First-principles data

Ga4LaTi (P6/mmm, #191) | DFT (PBEsol) | density: 6.804 g/cm^3 | average nearest-neighbor distance: 2.700 Å | lattice constant c: 6.892 Å | avg. NN distance at the La site (12 neighbors): 3.214 Å
NaBaNbBiO6 (F-43m), at 16 GPa | DFT (PBE) | cell volume per atom: 14 Å³/atom
Co6Ge3Si3Ti (P3m1, #156) | MACE-MPA-0 (machine-learned potential) | bulk modulus B: 192 GPa
wurtzite magnesia, +2.4% uniaxial strain along [0001] | rigid-ion Morse (force field) | elastic strain energy: 1.013 meV/atom | tension-positive uniaxial stress: 1.290 GPa